Computed values

RhCa<sub>3</sub>Sr in P-1, #2, neutral Rh vacancy, 30 atoms per supercell / r2SCAN / average DOS within approximately ±0.4 eV of the Fermi level 0.739 states/eV per atom
CdSnAsSb in I212121 / HSE06 / computed highest occupied to lowest unoccupied eigenvalue gap 0.045 eV